ωB97X-D3(BJ) predicts that the reactant-side complex along the gas-phase abstraction path from Al(CH3)2Cl + SiCl3 to Al(CH3)2 + SiCl4 (doublet) has an aluminum–chlorine distance for the bond that the reaction cleaves of 2.18 Å, a Mayer bond order (MBO) of the Al–Cl bond cleaved during the reaction of 0.91, a distance between the Si and Cl atoms that become bonded in the reaction of 2.92 Å and a Mayer bond order of the Si–Cl bond formed in the reaction of 0.22.
ωB97X-D3(BJ) predicts that the TS of the protolysis Al(CH3)2Cl(g) + HI(g) → Al(CH3)2I(g) + HCl(g) (singlet path) has a breaking Al–Cl bond length of 2.29 Å, a Mayer bond order (MBO) of the Al–Cl bond being broken of 0.70, a breaking H–I bond length of 1.83 Å, a Mayer bond order (MBO) of the H–I bond being broken of 0.55, a length of the forming Al–I bond of 2.72 Å and a Mayer bond order of the forming Al-I bond of 0.55.
ωB97X-D3(BJ) predicts that the gas-phase ligand-exchange TS for RhCl(PF3)2 + Al(CH3)3 → Rh(CH3)(PF3)2 + Al(CH3)2Cl (singlet path, step 1 of 2) has a distance between the Al and Cl atoms that become bonded in the reaction of 3.09 Å and a Mayer bond order of the Al–Cl bond formed in the reaction of 0.07.
ωB97X-D3(BJ) predicts that an intermediate complex in the ligand exchange YCl3 + AlH3 → YHCl2 + AlH2Cl in the gas phase (singlet, with both the old and the new bonds) has a distance between the Al and Cl atoms that become bonded in the reaction of 2.32 Å and a Mayer bond order of the Al–Cl bond formed in the reaction of 0.58.